First-principles data

r2SCAN run on tetragonal intermetallic CrPd₂Pt₅ in I4/mmm finished: modulus of rigidity = 74.9 GPa, Young modulus = 203 GPa, Poisson ratio = 0.35, density ρ = 17.2 g cm⁻³, bulk modulus under hydrostatic loading = 230 GPa, universal anisotropy index A^U = 0.27
r2SCAN run on tetragonal intermetallic V₄Mn₅Zn in P4/mmm finished: modulus of rigidity = 78.8 GPa, Young modulus = 186 GPa, Poisson ratio = 0.18, density ρ = 6.62 g cm⁻³, bulk modulus under hydrostatic loading = 96.7 GPa, universal anisotropy index A^U = 0.19
r2SCAN+U run on LaCoSeO6 in P312 finished: modulus of rigidity = 67.2 GPa, Young modulus = 178 GPa, Poisson ratio = 0.32, density ρ = 5.70 g cm⁻³, bulk modulus under hydrostatic loading = 165 GPa, universal anisotropy index A^U = 1.0
r2SCAN+rVV10 run on triclinic C₁₈H₂₀Cl₆N₂Si₂ in P1̄ finished: modulus of rigidity = 6.1 GPa, Young modulus = 15.3 GPa, Poisson ratio = 0.25, density ρ = 1.54 g cm⁻³, bulk modulus under hydrostatic loading = 9.4 GPa, universal anisotropy index A^U = 1.9
r2SCAN run on monoclinic calcium ruthenium oxide (Ca₂Ru₃O₈) in C2/m finished: modulus of rigidity = 47.5 GPa, Young modulus = 128 GPa, Poisson ratio = 0.34, density ρ = 5.11 g cm⁻³, bulk modulus under hydrostatic loading = 134 GPa, universal anisotropy index A^U = 0.60
r2SCAN run on orthorhombic intermetallic MgNiAl₄ in Cmcm finished: modulus of rigidity = 49.1 GPa, Young modulus = 125 GPa, Poisson ratio = 0.27, density ρ = 3.26 g cm⁻³, bulk modulus under hydrostatic loading = 91.2 GPa, universal anisotropy index A^U = 0.88
r2SCAN run on YMgInSn in Pmmm finished: modulus of rigidity = 30.7 GPa, Young modulus = 78.3 GPa, Poisson ratio = 0.28, density ρ = 5.94 g cm⁻³, bulk modulus under hydrostatic loading = 57.5 GPa, universal anisotropy index A^U = 0.12
r2SCAN+U run on monoclinic copper nickel rhodium oxide (Cu₃Ni₂RhO₆) in C2/m finished: modulus of rigidity = 46.2 GPa, Young modulus = 126 GPa, Poisson ratio = 0.36, density ρ = 6.33 g cm⁻³, bulk modulus under hydrostatic loading = 137 GPa, universal anisotropy index A^U = 2.5